Calculated properties

Within r2SCAN + spin-orbit coupling, CaBaTe4 in P4/nbm (remark: The undoped crystal's own electrons and holes change the coefficient by 10 μV/K or more up to 10¹⁹ per cm³ at 600 K and up to 10¹⁹ at 900 K, and the second set's often at heavier doping and lower temperature too. Those values, of which some even have their sign reversed, hang on the gap, and on giving electrons and holes the same relaxation time. r2SCAN usually makes a gap too narrow. HSE06 gives these bands a gap of 0.80 eV) is found to have a undoped carriers of each sign (300 K) of 3.8e+15 per cm³, a undoped carriers of each sign (600 K) of 1.1e+18 per cm³ and a undoped carriers of each sign (900 K) of 9.6e+18 per cm³.

PdP2 in C2/c was studied in r2SCAN, where its formation energy equals -0.50 eV/atom.

PdZnMgF6 in P-31c was studied in r2SCAN and HSE06, where its static dielectric constant equals 6.0.

Within HSE06 + spin-orbit coupling, electron carriers in Bi2Ca2Ba2Se in I4/mmm is found to have a Seebeck coefficient at 600 K (doping 1e+18 per cm³) of -365 μV/K, a Seebeck coefficient at 600 K (doping 1e+19 per cm³) of -248 μV/K and a Seebeck coefficient at 600 K (doping 1e+20 per cm³) of -102 μV/K.

Within r2SCAN+U and HSE06, Mn2SrF6 in P-31m is found to have a strongest infrared line of 315 cm-1, a strongest infrared line's intensity of 1182 km/mol, a total infrared intensity of 2058 km/mol and a highest polar longitudinal frequency of 464 cm-1.

AuNbP2O8 in C2/m was studied in r2SCAN (remark: has imaginary modes; without LO-TO splitting), where its highest zone-center phonon frequency equals 1236 cm-1.

Within r2SCAN+U and HSE06, Ba2VO9P2 in C2/c is found to have a strongest infrared line of 933 cm-1, a strongest infrared line's intensity of 2221 km/mol, a total infrared intensity of 9891 km/mol and a highest polar longitudinal frequency of 1142 cm-1.

Within r2SCAN, TaNaN2 in R-3m is found to have a volume of 11.9 Å³/atom.